DFT results

Crystal & Symmetry & Case & Functional & Remark & Result & observed \\
\hline
tetragonal Y2ZrP3 & I4/mmm & (001)-plane biaxial strain: -1% & r2SCAN & without LO-TO splitting & maximum zone-center phonon frequency (no LO-TO splitting) 331 cm-1 & - \\
argutite (germanium dioxide) & - & - & HSE12s & - & theoretical band-gap energy 4.66 eV & optical gap 5.35 eV (rutile, direct-allowed transition) \\
Nb5Cr & Cmmm & - & r2SCAN & without LO-TO splitting & maximum zone-center phonon frequency (no LO-TO splitting) 245 cm-1 & - \\
tetragonal Au2Ag2SnSb & I4mm & - & r2SCAN & - & volume 20.5 Å^3/atom & - \\